Simulation summary

At the DFT-r2SCAN level, Ruddlesden-Popper strontium orthotitanate [I4/mmm, no. 139] (spin polarisation off) shows a formation energy per atom of -3.35 eV/atom. In the lab, Sr2TiO4 (I4/mmm) shows a formation enthalpy of -2287.4 kJ/mol (298 K).
According to DFT-r2SCAN, Sc2Hf5Nb3C10 [P2_1/m, no. 11] has a formation energy per atom of -0.92 eV/atom.
At the DFT-r2SCAN level, Al3TaO7 [P-1, no. 2] shows a formation energy per atom of -3.19 eV/atom.
According to DFT-r2SCAN, Sr3AlO4F [I4/mcm] has a formation energy per atom of -3.35 eV/atom.